isolated neutral Ni–Pb atom pair, lowest electronic state found, head-on collision, vs. center-of-mass energy
functional: scalar-relativistic ωB97M-V
remark: not checked against measurements; lacks spin-orbit coupling, which matters here
distance of closest approach (at 1 eV): 1.929 Å
distance of closest approach (at 3 eV): 1.820 Å
distance of closest approach (at 10 eV): 1.632 Å
distance of closest approach (at 30 eV): 1.409 Å
distance of closest approach (at 100 eV): 1.144 Å
distance of closest approach (at 300 eV): 0.903 Å

the gas-phase ligand exchange GaF3 + Si2H6 → GaHF2 + SiH3SiH2F
functional: transition-state theory with Eckart tunneling on PBE0-D3(BJ)//ωB97X-D3(BJ)
remark: not checked against measurements; overstated, as the saddle lies below the reactants
log10 of the rate constant in cm³ molecule⁻¹ s⁻¹ (100 °C, high-pressure limit): -14.5
log10 of the rate constant in cm³ molecule⁻¹ s⁻¹ (200 °C, high-pressure limit): -14.4
log10 of the rate constant in cm³ molecule⁻¹ s⁻¹ (300 °C, high-pressure limit): -14.3
log10 of the rate constant in cm³ molecule⁻¹ s⁻¹ (400 °C, high-pressure limit): -14.2